Calculated properties

- tetragonal Ba3Tb8CdPd4O20 (space group #79): DFT (r2SCAN) volume 13.9 Å³ per atom